Computed values

Q: What does DFT (PBEsol) give for O substituting for Cl in Rb2NbCl6 (Fm-3m) (1 in 24)?
A: The energy of substitution is -1.75 eV.

Task: estimate the WC result for Ga substituting for Mn in CaMnF6 (No. 225) (1-in-4 replacement) (remark: doubtful: it includes the strain energy of another functional's geometry).
Answer: energy of substitution 2.17 eV

Task: estimate the HSE06 hybrid DFT result for Si substituting for P (site 4 of 4) in In2Ga3P4Sb (No. 8) (1-in-12 replacement).
Answer: energy of substitution 1.34 eV

Q: What does GAM give for Zr substituting for Ti in TiPtSi (No. 62) (1-in-8 replacement)?
A: The energy of substitution is -0.40 eV.